DFT results

According to PBEsol, Cu₇Mo₆ (R3̄m) (+1% biaxial strain in the (0001) plane) has an a-axis lattice constant of 4.822 angstrom, a lattice parameter c of 25.54 angstrom, a crystal density of 9.889 g/cm³, a ⟨dNN⟩ of 2.468 angstrom, a minimum first-shell coordination distance d_min of Mo of 2.354 angstrom and a maximum distance from Mo to its first-shell neighbors of 3.027 angstrom.

At the PBEsol level, PdCu4Al4Sn (Cm) (+1% biaxial strain in the (001) plane) shows an a-axis lattice constant of 12.45 angstrom, a unit-cell parameter b of 4.199 angstrom, a lattice parameter c of 6.992 angstrom, a crystal density of 6.516 g/cm³, a ⟨dNN⟩ of 2.493 angstrom and a minimum first-shell coordination distance d_min of Al of 2.402 angstrom.

At the PBE level, MnK₂PI (Ima2) (spins ferromagnetic) shows an a-axis lattice constant of 6.696 angstrom, a unit-cell parameter b of 7.611 angstrom, a lattice parameter c of 13.53 angstrom, a crystal density of 2.803 g/cm³ and a ⟨dNN⟩ of 2.917 angstrom.

According to PBE, Rb₂FCl (Pma2) has an a-axis lattice constant of 6.301 angstrom, a unit-cell parameter b of 6.451 angstrom, a lattice parameter c of 6.505 angstrom, a crystal density of 2.831 g/cm³, a ⟨dNN⟩ of 2.856 angstrom and a minimum first-shell coordination distance d_min of Cl of 3.167 angstrom.

At the PBE level, MnAu2 (I4/mmm) (at 5 GPa) shows an a-axis lattice constant of 3.352 angstrom, a lattice parameter c of 8.693 angstrom, a crystal density of 15.26 g/cm³, a ⟨dNN⟩ of 2.750 angstrom, a minimum first-shell coordination distance d_min of Mn of 2.750 angstrom and a maximum distance from Mn to its first-shell neighbors of 2.952 angstrom. In the lab, MnAu2 (I4/mmm) at ambient pressure shows a = 3.363 Å (293 K, X-ray diffraction). In the lab, MnAu2 (body-centred tetragonal, I4/mmm) at ambient pressure shows a density of 15.33 g/cm³ (powder, Debye-Scherrer X-ray diffraction).

At the PBE level, Li4Au2GaPb (R3m) (-1% biaxial strain in the (10-10) plane) shows an a-axis lattice constant of 4.572 angstrom, a lattice parameter c of 22.61 angstrom, a crystal density of 8.589 g/cm³, a ⟨dNN⟩ of 2.679 angstrom, a minimum first-shell coordination distance d_min of Ga of 2.605 angstrom and a maximum distance from Ga to its first-shell neighbors of 2.788 angstrom.

At the PBE level, Al₂InScN₄ (P3m1) shows an a-axis lattice constant of 3.332 angstrom, a lattice parameter c of 10.76 angstrom, a crystal density of 4.328 g/cm³, a ⟨dNN⟩ of 1.961 angstrom, a minimum first-shell coordination distance d_min of In of 2.104 angstrom and a maximum distance from In to its first-shell neighbors of 2.224 angstrom.

According to PBE, MoWTa (Fmm2) has an a-axis lattice constant of 3.211 angstrom, a unit-cell parameter b of 4.588 angstrom, a lattice parameter c of 13.55 angstrom, a crystal density of 15.33 g/cm³, a ⟨dNN⟩ of 2.742 angstrom and a minimum first-shell coordination distance d_min of Mo of 2.717 angstrom.